NbW in Fd-3m by r2SCAN meta-GGA → bulk modulus 246 GPa
KPF6 in R-3 by r2SCAN meta-GGA → bulk modulus 22 GPa; vs lab value: KPF6 (phase not stated): bulk modulus 15 GPa
Os6GaB3 in P-6m2 by r2SCAN meta-GGA → bulk modulus 345 GPa
Nb2CBi in P-3m1, No. 164 by r2SCAN meta-GGA → bulk modulus 68 GPa
Cs7Au5O2 in Immm, No. 71 by r2SCAN+rVV10 → bulk modulus 20 GPa
WBe2B2 in I4/mmm, No. 139 by r2SCAN meta-GGA → bulk modulus 252 GPa
lutetium trifluoride in P6_3/m, No. 176 by r2SCAN meta-GGA → bulk modulus 86 GPa
Y5Sc2B13 in Pm, No. 6 by DFT (PBE) → bulk modulus 145 GPa